Calculated properties

r²SCAN-L gives ordered Zr₃Al₀.₅Ga₀.₅N (Amm2, no. 38) (remark: doubtful: it includes the strain energy of another functional's geometry) an energy of mixing from Zr3AlN and Zr3GaN in the Cmcm structure of -0.145 meV/atom.